DFT results

Within r2SCAN+rVV10, a (112)-oriented surface of Ag2GaSbTe4 (#42) (terminated by Te over 2 Te and, on the other side, terminated by Sb over 2 Ag) is found to have a surface energy averaged over both terminations of 0.28 J/m² and a mean tensile surface stress τ (in-plane average) of 0.5 N/m. The (10-10) surface of 1H-CaAlSi (P-6m2) (ending in half a plane of Ca over Al and, on the other side, ending in half a plane of Ca over Si) was studied in DFT-r2SCAN, where its surface energy averaged over both terminations equals 1.10 J/m² and its mean tensile surface stress τ (in-plane average) equals 0.9 N/m.